Simulation summary

When V_O with 2 N substituting for 2 adjacent O, near the amorphous HfO2/amorphous InGaZn4O7 interface (at a depth of 0.6 Å in amorphous InGaZn4O7 from interface 1) is calculated with TASK (remark: one site in one model; shallow levels aren't counted; the defect moves or rebonds away from this site; includes a wider rearrangement of the stack), the stable charge state at the VBM of amorphous InGaZn4O7 is 2 e and the stable defect charge for the Fermi level at the bottom of the conduction band of amorphous InGaZn4O7 is 0.00 e.
When a near-interface O vacancy with added NH, for a-Al2O3 on a-InGaZn4O7 (at a depth of 0.1 Å in amorphous Al2O3 from interface 1) is calculated with HISS (remark: one site in one model; shallow levels aren't counted; the passivant doesn't stay bonded at the defect; includes a wider rearrangement of the stack), the stable charge state at the VBM of amorphous InGaZn4O7 is 2 e and the stable defect charge for the Fermi level at the bottom of the conduction band of amorphous InGaZn4O7 is 0.00 e.